Simulation summary

r2SCAN gives cleavage through a sheet of interstitial N in the (100) plane of Mo (Im-3m) (2.52 N per nm² or 1 per 4 primitive cells of the plane, neutral cell, cut between atomic planes 1.58 Å apart) (remark: not checked against measurements; r2SCAN probably overstates the clean faces' magnetism) a change in the relaxed work of separation per N atom (its segregation energy from the crystal to the new surface, negative if it embrittles) of -2.75 eV, a relative change in the relaxed work of separation (from the pure crystal's) of -16.3 % and a relaxed work of separation (both faces together) of 5.70 J/m².